Calculated properties

wurtzite GaN with Lu on 33.3% of the cation sites, (0001) film at -3% biaxial strain, one quasi-random Ga32Lu16N48 cell / r²SCAN (remark: not checked against measurements) / squared thickness-mode coupling factor k_t² 2.2 %
wurtzite AlN with C on 4.17% of the anion sites and O on 4.17% of the anion sites, stress-free, Al48C2N44O2 cell / r²SCAN (remark: the same calculation in r2SCAN+rVV10 missed its lab check) / squared thickness-mode coupling factor k_t² 7.1 %
Ca/Zr co-substituted wurtzite AlN with cation-site fractions of 16.7% Ca and 16.7% Zr, (0001) growth plane, -3% biaxial strain, disorder represented by a single quasi-random Al32Ca8Zr8N48 supercell / r²SCAN (remark: the same calculation in r2SCAN+rVV10 missed its lab check) / squared thickness-mode coupling factor k_t² 3.3 %
Li/Si co-substituted wurtzite AlN with cation-site fractions of 12.5% Li and 25% Si, fully relaxed Al30Si12Li6N48 supercell, one special quasi-random structure / LDA (remark: the same calculation in r2SCAN+rVV10 missed its lab check) / squared thickness-mode coupling factor k_t² 9.1 %
wurtzite AlN with Ca on 8.33% of the cation sites and Hf on 8.33% of the cation sites, (0001) film at +2% biaxial strain, one quasi-random Al40Ca4Hf4N48 cell / r²SCAN (remark: the same calculation in r2SCAN+rVV10 missed its lab check) / squared thickness-mode coupling factor k_t² 15.8 %
wurtzite GaN containing 8.33 at.% boron relative to total cations, (0001) growth plane, -3% biaxial strain, disorder represented by a single quasi-random Ga44B4N48 supercell / GGA-PBEsol (remark: not checked against measurements; functionals disagree widely) / squared thickness-mode coupling factor k_t² 0.1 %
lanthanum-doped wurtzite ZnO (4.17% of the cation sites) with 2.08% compensating cation vacancies, fully relaxed Zn45La2O48 supercell, one special quasi-random structure / r²SCAN (remark: not checked against measurements) / squared thickness-mode coupling factor k_t² 9.5 %
wurtzite GaN with Fe on 25% of the cation sites, stress-free, one quasi-random Ga36Fe12N48 cell / r²SCAN (remark: not checked against measurements; the gap is narrow, which makes responses unsure; an electronic state is unsure) / squared thickness-mode coupling factor k_t² 1.4 %